compound, symmetry, system, theory, mean Hubbard parameter U from linear-response calculations [eV], mean extended Hubbard parameter V for metal–ligand pairs (linear response) [eV], d character of the VBM (PBEsol+U+V) [%]
chromium sulfide chloride (CrSCl), I4_1md, element: Cr, PBEsol+U+V, 6.23, 0.38, 11
Fe2Ga2S5, P-3m1, element: Fe, PBEsol+U+V, 6.55, 0.45, 11